Computed values

ZrSiO4(110) (I4_1/amd)/BaAgSb(10-10) (P6_3/mmc) junction by r2SCAN+rVV10 with HSE06 band edges -> ΔEv (film relative to the substrate) -5.52 eV, ΔEc (film relative to the substrate) 0.62 eV
P4/nmm LaSF(001) on Pm-3m KZnF3(100) by r2SCAN+rVV10 with HSE06 band edges -> ΔEv (film relative to the substrate) 1.87 eV, ΔEc (film relative to the substrate) -2.15 eV
Gd3NbO7(100) (Cmcm)/La2Hf2O7(110) (Fd-3m) junction by r2SCAN+rVV10 with HSE06 band edges (remark: 4f levels left out) -> ΔEv (film relative to the substrate) 0.23 eV, ΔEc (film relative to the substrate) -1.42 eV
ZnGeP2(100) (I-42d)/ZnGeAs2(100) (I-42d) junction, fit 3 by r2SCAN+rVV10 with dielectric-dependent hybrid r2SCAN band edges (remark: not checked against measurements) -> ΔEv (film relative to the substrate) -0.46 eV, ΔEc (film relative to the substrate) 0.44 eV
CuAlSe2(110) (I-42d)/ZnSe(110) (F-43m) junction by DFT-HSE06 -> ΔEv (film relative to the substrate) 0.45 eV
Rb2HgO2(001) (I4/mmm)/RuSi(100) (P2_13) junction by r2SCAN+rVV10 with HSE06 band edges -> ΔEv (film relative to the substrate) -1.58 eV, ΔEc (film relative to the substrate) 1.12 eV
Si(110) (Fd-3m)/CuBr(110) (F-43m) junction by DFT-HSE06 (remark: this method missed its lab check) -> ΔEv (film relative to the substrate) -0.05 eV, ΔEc (film relative to the substrate) -1.10 eV
Al6Ge5(10-11) (R-3c)/CaPtF6(01-12) (R-3) junction by r2SCAN+rVV10 with HSE06 band edges -> ΔEv (film relative to the substrate) 3.63 eV, ΔEc (film relative to the substrate) -0.21 eV
CdS(100) (F-43m)/InAs(100) (F-43m) junction, fit 4 by DFT-HSE06 -> ΔEv (film relative to the substrate) -1.05 eV
I-42d ZnSnP2(110) on I-42d CdSnP2(110) by r2SCAN+rVV10 (remark: not checked against measurements) -> ΔEv (film relative to the substrate) 0.05 eV, ΔEc (film relative to the substrate) 0.51 eV
C2221 BaNb2O6(010) on Fd-3m La2Zr2O7(110) by r2SCAN+rVV10 with HSE06 band edges -> ΔEv (film relative to the substrate) -0.23 eV, ΔEc (film relative to the substrate) -1.44 eV
Si2CN4(100) (Aea2)/Li2ZrF6(10-10) (P-31m) junction by r2SCAN+rVV10 with HSE06 band edges -> ΔEv (film relative to the substrate) 4.27 eV, ΔEc (film relative to the substrate) 1.05 eV
GeTe(110) (Fm-3m)/Mg3P2(110) (Ia-3) junction by r2SCAN+rVV10 with HSE06 band edges -> ΔEv (film relative to the substrate) 1.71 eV, ΔEc (film relative to the substrate) -0.24 eV
PbTiO3(100) (P4mm)/ThOSe(001) (P4/nmm) junction by r2SCAN+rVV10 with HSE06 band edges -> ΔEv (film relative to the substrate) 0.88 eV, ΔEc (film relative to the substrate) 2.43 eV
PrOI(001) (P4/nmm)/LaAlO3(110) (Pm-3m) junction by r2SCAN+rVV10 with HSE06 band edges (remark: 4f levels left out) -> ΔEv (film relative to the substrate) 0.60 eV, ΔEc (film relative to the substrate) 0.06 eV
HfGeO4(001) (I4_1/a)/Y2Ti2O7(100) (Fd-3m) junction by r2SCAN+rVV10 with HSE06 band edges -> ΔEv (film relative to the substrate) 0.28 eV, ΔEc (film relative to the substrate) 2.02 eV